Q: What does HSE06 give for BaZrN₂ [P4/nmm, No. 129]?
A: The lowest optical-branch frequency at the BZ center (negative for an imaginary mode) is 76.87 cm⁻¹.

Task: estimate the PBEsol result for ZnAlAsS [R3m, No. 160].
Answer: lowest optical-branch frequency at the BZ center (negative for an imaginary mode) 68.76 cm⁻¹

Q: What does PBEsol give for Ca₂AsH [P3̄m1, No. 164]?
A: The lowest optical-branch frequency at the BZ center (negative for an imaginary mode) is -456.5 cm⁻¹.

Task: estimate the r²SCAN+rVV10 result for In₂SnF₄ [I4/mmm, No. 139].
Answer: lowest optical-branch frequency at the BZ center (negative for an imaginary mode) -51.22 cm⁻¹

Task: estimate the LDA result for Pb₃Bi₂S₆ [R3̄m, No. 166].
Answer: lowest optical-branch frequency at the BZ center (negative for an imaginary mode) 26.34 cm⁻¹

Task: estimate the PBEsol result for BaPbSO₆ [P312, No. 149].
Answer: lowest optical-branch frequency at the BZ center (negative for an imaginary mode) 70.26 cm⁻¹, average high-frequency dielectric constant 4.354 and n_avg (long-wavelength limit, mean over directions) 2.087

Q: What does EAM (force field) give for Au₃CuAg₂ [C2/m, No. 12] (uniaxial strain ε = -1.5% along [010])?
A: The lowest optical-branch frequency at the BZ center (negative for an imaginary mode) is 70.79 cm⁻¹.

Task: estimate the PET-MAD-S 1.6 (machine-learned potential) result for ScCu₄Al [F4̄3m, No. 216].
Answer: lowest optical-branch frequency at the BZ center (negative for an imaginary mode) 101.0 cm⁻¹

Q: What does r2SCAN give for AuCoS2 [P63/mmc]?
A: The lowest optical-branch frequency at the BZ center (negative for an imaginary mode) is 42.77 cm⁻¹.

Task: estimate the optB86b-vdW result for IrPtGe [F4̄3m, No. 216].
Answer: lowest optical-branch frequency at the BZ center (negative for an imaginary mode) 161.8 cm⁻¹

Task: estimate the PBEsol result for RbMgBi [P4/nmm] (-1.5% biaxial strain in the (110) plane).
Answer: lowest optical-branch frequency at the BZ center (negative for an imaginary mode) 51.86 cm⁻¹

Q: What does PBEsol give for TaMo5 [Cmmm] (at 15 GPa)?
A: The lowest optical-branch frequency at the BZ center (negative for an imaginary mode) is 175.4 cm⁻¹.

Task: estimate the PBEsol result for Ta₆RuCo [Pm3̄, No. 200].
Answer: lowest optical-branch frequency at the BZ center (negative for an imaginary mode) 97.85 cm⁻¹, λe-ph 0.442 and electronic mean free path ℓ at room temperature 4.620 nm

Q: What does PBEsol give for Mg₂ZnC₃N₆ [C2/m, No. 12] (under 8 GPa)?
A: The lowest optical-branch frequency at the BZ center (negative for an imaginary mode) is 147.3 cm⁻¹, the average high-frequency dielectric constant is 4.061 and the n_avg (long-wavelength limit, mean over directions) is 2.015.

Task: estimate the HISS result for CsMgSbBr₆ [P312, No. 149] (under 3 GPa).
Answer: lowest optical-branch frequency at the BZ center (negative for an imaginary mode) -28.25 cm⁻¹

Q: What does PBEsol give for BeSO4 [I-4] (at 4.5 GPa)?
A: The lowest optical-branch frequency at the BZ center (negative for an imaginary mode) is 208.2 cm⁻¹, the isotropic average of the lattice thermal conductivity tensor at room temperature is 21.94 W/(m·K), the κ_lat ⊥ c at room temperature is 21.59 W/(m·K), the c-axis κ_lat at room temperature is 22.64 W/(m·K) and the average κL at room temperature (isotopically pure) is 22.01 W/(m·K).